DFT results

We ran r²SCAN+rVV10 on Na2MgGeS4 in Pc and found that its total magnetic moment per atom is 0.00 μB per atom.
We ran r2SCAN on ThGe2O6 in R32 and found that its total magnetic moment per atom is 0.00 μB per atom.
We ran r2SCAN on BaTl6 in R-3m and found that its total magnetic moment per atom is 0.00 μB per atom.
When YPd2Be3 in P6/mmm is calculated with r2SCAN, the total magnetic moment per atom is 0.06 μB per atom.
We ran r2SCAN on Ta3C2S2 in P-3m1 and found that its total magnetic moment per atom is 0.00 μB per atom.
When Zn2As3Br in Cc is calculated with HSE06, the total magnetic moment per atom is 0.00 μB per atom.
We ran r2SCAN on NaNi2S3 in P-3m1 and found that its total magnetic moment per atom is 0.00 μB per atom.
When K2PtO in P4/mmm is calculated with HSE06, the total magnetic moment per atom is 0.00 μB per atom.